rock-salt NaF (Fm-3m), -2% biaxial strain in the (001) plane / PBE / elastic strain energy 3.745 meV atom⁻¹ / mean in-plane stress (negative in compression) -2.357 GPa
CuCl2, sheet, in-plane strain: +0.5%, biaxial / PBE / max. atomic spin moment m_s 0.490 Bohr magnetons
Na2CO3 (C2/m), +3% uniaxial strain along [001], other dimensions held / PBEsol / min. optical phonon freq. at Γ (imag. as negative) -74.32 cm^-1 / average ε_∞ 2.356 / mean long-wavelength refractive index 1.535; vs measured: unstrained Na2CO3 (C2/m): refractive index = 1.535 (powder)
rhombohedral TiSi3O8 (R3m), [1-100] axis strained by -4.5%, remaining dimensions unchanged / PBE / calculated band-gap energy 4.1 eV
orthorhombic Ag2Na2Cl3Br (Pmm2) / MACE-MPA-0 (machine-learned potential) / volume 24 A^3/atom
rhombohedral LiCo6Pb4 (R-3m) / PBE / volume 17 A^3/atom
HgZn3Se2Te2 (Pmm2), +0.5% uniaxial strain along [100] / PBEsol / elastic strain energy 0.099 meV atom⁻¹ / uniaxial stress (+ tensile, − compressive) 0.299 GPa
trigonal Hf3Zr5N8 (P3m1) / LDA / DOS within ~0.4 eV of E_F 0.251 states/eV per atom
PbSb2Se2Te2, sheet / PBE (remark: doubtful) / ionization potential 5.5 eV
monoclinic Ba2SrTi3O9 (Pm), (001)-plane biaxial strain: +2.4% / r2SCAN+rVV10 / calculated E_g^dir 2.711 eV
orthorhombic Ga3PBiSb (Imm2) / RPBE (remark: doubtful) / DOS within ~0.2 eV of E_F 0.039 states/eV per atom
monoclinic Ge3Si3N8 (C2) / LDA / min. optical phonon freq. at Γ (imag. as negative) 181.6 cm^-1
cubic TiGa3N4 (Pm-3m) / SevenNet-0 (machine-learned potential) / volume 10 A^3/atom
triclinic ZrGe2S2O4 (P1) / r²SCAN (remark: doubtful) / average Zr-site bond length (2 nearest neighbors) 1.937 Å
α-SnO / PBE / DOS within ~0.2 eV of E_F 0.033 states/eV per atom
PbSrTi2O6 (P4/mmm), at 10 GPa / r²SCAN / calculated E_g^dir 1.899 eV